Computed values

Formula  Symmetry  Method  Remark  Energy of mixing from Nb2Ru and Nb2Ni in the I4/mmm structure [meV/atom]
Nb4NiRu  P2/m  BLYP  doubtful: it includes the strain energy of another functional's geometry  81.45